compound; system; theory; remark; initial-state O 1s core-level binding energy shift relative to the O average in the defect-free film [eV]; initial-state O 1s core-level binding energy shift relative to the same atom in the defect-free structure [eV]
InGaZnO4 in a low-density amorphous state at 5.53 g/cm³; "O atom (bonded to 1 In, 1 Ga and 1 Zn; 3.73 Å from the defect) at an O vacancy holding one H (charge -1; as H on metal; the missing O was bonded to 3 In and 1 Ga; nearest metals Ga at 2.0 Å, In at 2.2 Å, In at 2.3 Å, In at 2.7 Å and In at 3.0 Å)"; r²SCAN; "not checked against measurements; a learned potential made the glass; metals trap two of the electrons, and in HSE06 such forms are almost never as stable as charge +1; without the cell's charged background, about 0.2 eV higher per unit of positive charge; with the core hole its sign may differ"; 0.01; 0.14